DFT results

- VNiCu (Imm2, #44): DFT-PBEsol density of states at the Fermi energy 0.689 states/eV per atom, mean Fermi speed 3.518 10⁵ m/s
- GeO2 (Fm-3m): DFT-PBEsol density of states at the Fermi energy 0.031 states/eV per atom, relative energy vs. the P3221 polymorph 582.5 meV/atom
- BaSnO2S (P4/mmm, #123), external pressure of 10 GPa: DFT-PBE density of states at the Fermi energy 0.075 states/eV per atom
- GaAs (P6_3/mmc, #194), external pressure of 4 GPa: DFT-PBE density of states at the Fermi energy 0.405 states/eV per atom
- RuNbO4 (Cmmm, #65), lattice fixed to that of VNbO4: DFT-PBEsol density of states at the Fermi energy 0.508 states/eV per atom, spin polarization near the Fermi level -26.61 %, largest local magnetic moment (spin contribution) 0.674 μB
- Zr4In2BO (P-3m1), on the lattice of Ti4In2BO: DFT-r2SCAN density of states at the Fermi energy 0.466 states/eV per atom
- IrPtSi2 (Pmn2_1, #31): DFT-PBE density of states at the Fermi energy 0.131 states/eV per atom
- Ti2CGe MAX phase (P63/mmc), -1.5% uniaxial strain along [0001]: LAK (remark: doubtful) density of states at the Fermi energy 0.352 states/eV per atom